Calculated properties

| Compound | Symmetry | Case | Method | Remark | Heat of formation [eV atom⁻¹] | measured |
|---|---|---|---|---|---|---|
| Li2InCl5 | I4/m | - | SevenNet-l3i5 (machine-learned potential) | - | -1.42 | - |
| Ba2ZrTiO6 | P4mm | - | WC | doubtful: it includes the strain energy of another functional's geometry | -3.27 | - |
| HfZrTi2O8 | C222 | - | SCAN | doubtful: it includes the strain energy of another functional's geometry | -3.61 | - |
| NaCl-type CdTe | - | - | r²SCAN | - | -0.39 | CdTe (zincblende, F-43m): formation enthalpy -22.1 kcal/mol, or -0.479 eV/atom |
| KCdSb | P6_3mc | - | DFT-LDA | - | -0.30 | - |
| Hf3ZrS6Se2 | Pm | - | optB86b-vdW | doubtful: it includes the strain energy of another functional's geometry | -1.65 | - |
| As3GaN4 | P3m1 | - | GGA-PBE | doubtful: it includes the strain energy of another functional's geometry | 0.58 | - |
| Cu2InGaO4 | P-3m1 | - | DFT-LDA | - | -1.36 | - |
| TiReS3Se | P3m1 | - | PET-OMat-S (machine-learned potential) | doubtful: it includes the strain energy of another functional's geometry | -0.67 | - |
| GeGa2Sb2Te7 | P3m1 | - | PET-MAD-S 1.6 (machine-learned potential) | doubtful: it includes the strain energy of another functional's geometry | -0.16 | - |
| PtPdSi2 | Pmc21 | - | GGA-PBEsol | - | -0.66 | - |
| Sr3AgVO6 | R-3c | - | PBE+U | - | -2.59 | - |
| Co2NiAl | P-6m2 | - | MS2 | doubtful: it includes the strain energy of another functional's geometry | -0.11 | - |
| HfZrW2Cr2 | Imm2 | - | GGA-PBEsol | - | -0.09 | - |
| RhCo | Fd-3m | - | DFT-LDA | - | 0.11 | - |
| Na2TaNbO6 | P4/mmm | - | SevenNet-0 (machine-learned potential) | - | -2.55 | - |
| Ta2WC3 | P-3m1 | - | RPBE | doubtful: it includes the strain energy of another functional's geometry | -0.37 | - |
| PtAu | R-3m | - | PET-OMAD-S (machine-learned potential) | - | 0.04 | - |
| YScIn2O6 | P-3m1 | - | GGA-PBEsol | - | -2.60 | - |
| NbPtNi2Si4 | Pm | - | revTPSS | doubtful: it includes the strain energy of another functional's geometry | -0.45 | - |
| GaBP2 | R3m | - | PBE+D4 | - | -0.20 | - |
| Pb2ZrTiO6 | P4/mmm | started as Cmmm | r²SCAN | - | -2.58 | - |
| Na2PbO2 | C2/c | - | vdW-DF2 | - | -1.45 | - |
| Sc2AlN3 | Cm | - | MACE-MPA-0 (machine-learned potential) | - | -1.60 | - |
| TaReB | Fmmm | - | DFT-LDA | doubtful: it includes the strain energy of another functional's geometry | -0.39 | - |
| Gd2Au2GaP | P-6m2 | - | GGA-PBEsol | - | -0.88 | - |
| TaNbAl6 | Cmmm | - | GGA-PBEsol | - | -0.38 | - |
| SnTe | P6_3/mmc | - | r²SCAN | doubtful: it includes the strain energy of another functional's geometry | -0.10 | SnTe (Fm-3m): formation enthalpy -15.04 kcal/mol |
| Zr3GeO8 | I-42m | - | MACE-MPA-0+D3(BJ) (machine-learned potential) | - | -3.18 | - |
| BN | Fmm2 | - | PET-OMAD-S (machine-learned potential) | doubtful: it includes the strain energy of another functional's geometry | -1.35 | BN (phase not stated): formation enthalpy -252.4 kJ/mol (298 K) |
| CuScGaO4 | R3m | - | BLYP | doubtful: it includes the strain energy of another functional's geometry | -2.09 | - |
| Zn3SeTe2 | P3m1 | - | AM05 | - | -0.48 | - |